DFT results

Crystal & Case & Functional & Result \\
\hline
second intermediate in the aqueous cleavage of the Ge-Si bond of Ge(OH)2-Si on an edge of a ten-atom cage cut from silicon and capped with H, as on a (100) face, with Si elsewhere (a cluster model of SiGe) by OH⁻ & 3 further explicit waters, etchant at 1 mol/L, associative path; at this point: with the bond broken and a new group on the center & ωB97M-V/SMD//B3LYP-D4 & IAO charge on the central Ge atom 1.36 e; intrinsic atomic orbital (IAO) charge of the departing silicon -0.42 e \\
the second transition state in the aqueous cleavage of the Ge-Ge bond of Ge(OGeH3)(GeH3)2-GeH3 (a cluster model of germanium under its native oxide) by OH⁻ & 3 further explicit waters, etchant at 1 mol/L, direct path with no adduct; at this point: H transfer & ωB97M-V/SMD//B3LYP-D4 & IAO charge on the central Ge atom 0.88 e; intrinsic atomic orbital (IAO) charge of the departing germanium -0.06 e \\